PBEsol on HSE06 geometries run on HfSiO4 [I41/amd], B on Si's site next to Y on Hf's site, charge -1, spin 1/2, about Cs symmetry, nucleus: O with 1 B at 1.49 Å and 2 Hf at 2.21 to 2.45 Å, 2.04 Å from the atom with the most spin (remark: the sign means little, as η is near 1) finished: quadrupole coupling eQVzz/h of ¹⁷O = 8.22 MHz
DD-PBE0 on HSE06 geometries run on monoclinic hafnium oxide, Nb_Hf-Ca_Hf pair, charge -2, spin 1/2, about C1 symmetry, nucleus: O with 3 Hf at 2.08 to 2.28 Å and 1 Nb at 2.27 Å, 2.27 Å from the atom with the most spin (remark: the sign means little, as η is near 1) finished: quadrupole coupling eQVzz/h of ¹⁷O = -0.96 MHz